{"compound": "monoclinic ordered Cu2NiSi0.5Ge0.5O5", "space_group": "Cm", "system": "+2.25% uniaxial strain along [001]", "method": "GGA-PBEsol", "remark": "doubtful", "volume per atom [A^3/atom]": 11}
{"compound": "HfV2Ta6C6", "space_group": "Immm", "system": "-3.6% biaxial strain in the (010) plane", "method": "PET-OMAD-S (machine-learned potential)", "volume per atom [A^3/atom]": 12}